Hf1 S6 Sn2, sheet, lattice fixed to that of Sn2PtS6 by PBEsol => computed lowest direct bandgap 1.504 eV
Pd2SnS6 (C2/m) by rev-vdW-DF2 => cell volume per atom 19.4 A^3/atom
Co1 Cr5 (Cmmm, orthorhombic) by r2SCAN (remark: doubtful) => cell volume per atom 12.4 A^3/atom
Ge2 Pb1 Si1 (Pmm2, orthorhombic) by MACE-MPA-0 (machine-learned potential) => lowest zone-center optical phonon frequency (negative if imaginary) 39.87 cm^-1